adsorbed Br atom on Al3Sc(111) with mixed Al–Sc termination; detailed balance with unit sticking on optB88-vdW//rev-vdW-DF2 (remark: the same calculation in rev-vdW-DF2 missed its lab check on binding energies); log10 of the rate constant for desorption in s⁻¹ at 200 °C -23.6; log10 of the rate constant for desorption in s⁻¹ at 300 °C -17.0; log10 of the rate constant for desorption in s⁻¹ at 400 °C -12.5
amorphous InGaZnO4 of low density (5.24 g/cm³), O atom (neighbours Ga at 1.85 Å (which has 4 O), Zn at 1.87 Å (3 O), Zn at 1.99 Å (4 O)), defect-free, quenched sample 3, 1 eV broadening, energy scale calibrated to ZnO's measured peak; LAK with a full core hole on r2SCAN geometries (remark: such values missed their lab check; a learned potential made the glass); rising-edge energy at 0.25 Mb in the O K-edge absorption spectrum 531.89 eV; O K-edge XAS centroid (528–548 eV) 538.56 eV; energy of the 1st of 3 peaks in the oxygen K-edge X-ray absorption spectrum 535.1 eV; photon energy of O K-edge absorption peak 2 of 3 539.2 eV; O K-edge absorption peak energy (3rd of 3 peaks) 545.7 eV
amorphous indium gallium zinc oxide with an atomic ratio of In:Ga:Zn = 5:1:6, O atom (bonded to 2 In and 2 Zn at 2.01 to 2.12 Å), undefected host, quenched structure no. 4; HSE06 on r2SCAN geometries (remark: such values missed their lab check; a learned potential made the glass; the sign means little, as η is near 1); nuclear quadrupole coupling constant C_Q of ¹⁷O 1.34 MHz
amorphous Ga2O3, Ga atom (bonded to 4 O at 1.82 to 1.88 Å) (the 2nd highest in coupling of 3 such), defect-free, quenched sample 4; r2SCAN with semicore states (remark: such values missed their lab check; a learned potential made the glass); ⁷¹Ga quadrupole coupling constant (C_Q) -13.4 MHz
cleavage by aqueous H3PO4 of the Hf–N bond in a Hf(OH)3-NHHf(OH)3 cluster modeling the oxidized surface of hafnium nitride, with 3 extra explicit water molecules and 1 M etchant, route where the new group first attaches to the metal; PBE0-D3(BJ)/SMD//B3LYP-D4 (remark: this method missed its lab check; rough, as its top isn't a saddle; the metal has fewer neighbors than in many solids, so may react far more easily than its film; the metal may hold too few waters; ωB97M-V's barriers on metals are below measured ones; forms with a further bridge, which can be much lower, were left out); Gibbs free energy barrier at 25 °C (largest rise from the reactants or any preceding minimum) 65.7 kJ/mol; lg(k/s⁻¹) per bond from Eyring theory at 25 °C and c(etchant) = 1 mol/L 1.3
gas-phase reaction W(NtBu)2(OiPr)2 → W(NtBu)2H(OiPr) + Me2CO; ωB97M(2)//PBE0-D3(BJ) (remark: not checked against measurements); ΔH‡_298K for a single step 149.4 kJ/mol
clean Mo(110), (dimethylamino)dimethyl(octyl)silane adsorbed, 1.54 nm² supercell; transition-state theory on r2SCAN+rVV10 (remark: crowded by its periodic images); Ea(molecular desorption, 250 °C) in the Arrhenius rate law 2.17 eV; log10 of the prefactor of molecular desorption in s⁻¹ at 250 °C 21.0; log10(k_des/s⁻¹) for molecular desorption at 150 °C -5.0; log10(k_des/s⁻¹) for molecular desorption at 250 °C 0.0; log10(k_des/s⁻¹) for molecular desorption at 350 °C 3.4; log10(k_des/s⁻¹) for molecular desorption at 450 °C 5.8
am-Al2O3 with 7.2 F per nm² of surface, ligand transfer F* + Si(CH3)4 → CH3* + SiF(CH3)3, which hands CH3 to a top Al atom (originally bonded to 2 O and 2 F), 1.11 nm² surface cell; rev-vdW-DF2//r2SCAN+rVV10 (remark: r2SCAN+rVV10 missed its lab check on barriers; a higher saddle may lie on the way; one patch of a glass that a learned potential made; the surface is metastable, as it has a lower form); activation energy Ea, referenced to the adsorbed state 1.31 eV; apparent activation barrier relative to the separated reactants 0.90 eV; reverse activation barrier relative to the adsorbed products 0.98 eV; effective barrier including desorption, defined as the largest rise from any state to a later state 1.31 eV